According to revPBE, SSeSn (R3m) has a computed smallest direct gap of 0.703 eV.